## VMoP2 (space group P-3m1)
DFT (r2SCAN) results
states at the Fermi level: 0.45 per eV per atom